When Ni₇GeSb₂ (I4/mmm) is calculated with r²SCAN, the Bader volume averaged over Ni sites is 12.1 Å3, the Bader volume averaged over Ge sites is 12.4 Å3 and the Bader volume averaged over Sb sites is 20.0 Å3. When SrMg₂PtGe (I4mm) is calculated with r²SCAN, the N(EF) is 0.38 per eV per atom.